Calculated properties

MnPt5Cu4 in Pmma by DFT-r2SCAN => ⟨q_Bader⟩(Mn) 1.04 e, ⟨q_Bader⟩(Pt) -0.52 e, ⟨q_Bader⟩(Cu) 0.39 e
ordered Cs0.5Na0.5NpCl4 in C2/m by r²SCAN+rVV10 shifted to the HSE06 gap => lowest photon energy with direct absorption coefficient α_dir ≥ 1 μm⁻¹ 3.81 eV, theoretical absorption onset relative to the band gap 0.24 eV, lowest photon energy with direct absorption coefficient α_dir ≥ 10 μm⁻¹ 5.09 eV, α at 589 nm (direct transitions only) 0.00 per μm, ideal solar conversion efficiency of a 0.5 micron thick PV cell without phonon-assisted absorption 0.3 %
Nb2PdSi2 in C2/m by DFT-r2SCAN => CIE 1976 lightness 77, CIELAB a* (+ red, − green) 0.00, color parameter b* 2, CIELAB chroma C* 2
double perovskite Sr2FeIrO6 in C2/m by r²SCAN+U => average volume per atom 12.2 A^3/atom
Ca2Pd4GeSb3 in P-4m2 by DFT-r2SCAN => unscreened Drude plasma frequency ħω_p 4.76 eV, lowest principal unscreened plasma frequency 4.35 eV, lowest plasmon energy 13.55 eV, plasmonic figure of merit −ε′/ε″ at 633 nm 0.94, solar energy absorption of an opaque layer 37 %, T_lum (film thickness 10 nm) 52 %
ScHfSi4 in Amm2 by DFT-r2SCAN => resistivity–mean free path product along the worst axis 35.7 ×10⁻¹⁶ Ω m²
Sc2MoRu3 in Cmmm by DFT-r2SCAN => shear elastic modulus 91.8 GPa, E 237 GPa, Poisson's ratio ν 0.29, D_calc 8.60 g cm⁻³, bulk modulus B 187 GPa, A^U 0.18
ZnIn2SnO6 in R3 by DFT-r2SCAN => B/G 2.67, v_l 5.96 km s⁻¹, transverse sound velocity 2.98 km s⁻¹, average elastic wave velocity v_m 3.34 km s⁻¹, characteristic Debye temperature Θ 434 K, κ_L,min 1.3 W/mK